Computed values

regular C-C bond plus H near the SiO₂-on-4H-SiC interface, polar faces, model 4, 1.1 Å deep in 4H-SiC, interface 1, Si-face (0001) 4H-SiC/SiO₂; HSE06 (remark: one site in one model; the passivant doesn't stay bonded at the defect; not checked against measurements); binding energy (positive if bound) relative to interstitial H 7.2 Å into the 4H-SiC (Fermi level at the VBM of 4H-SiC): 1.50 eV